Computed values

formula, case, functional, remark, result
gas-phase reaction Hf(CH3)2Cp2 + cyclo[OSiH2OSiH2OSiH2] → Hf(OSiH2OSiH2OSiH2(cyclo[CHCHCHCHCH]))(CH3)2Cp, second reactant: a molecular model of a siloxane ring of three Si; surface modeled: silica, ωB97X-D3(BJ), -, Hf-C distance (reacting bond in the first reactant) 2.50 Å; Hf-C Mayer bond order (reacting bond in the first reactant) 1.67; Hirshfeld charge on the Hf in the first reactant 0.53 e; Si-O distance (reacting bond in the second reactant) 1.64 Å; Si-O Mayer bond order (reacting bond in the second reactant) 1.11; Hirshfeld charge on the Si at the reaction site in the second reactant 0.51 e
the transition state of the gas-phase reaction HfCpCl3 + Si(NH2)(OSiH3)3 → Hf(NH2)Cl3 + Si(OSiH3)3(cyclo[CHCHCHCHCH]), singlet path; second reactant: a molecular model of an amino group on oxide; surface modeled: silicon oxynitride, ωB97X-D3(BJ), "another of the model's groups binds in the highest saddle, which may lie too low", Hf-C distance (breaking bond) 2.52 Å; Hf-C Mayer bond order (breaking bond) 0.62; Si-N distance (breaking bond) 1.82 Å; Si-N Mayer bond order (breaking bond) 1.01; Hf-N distance (forming bond) 2.24 Å; Hf-N Mayer bond order (forming bond) 0.63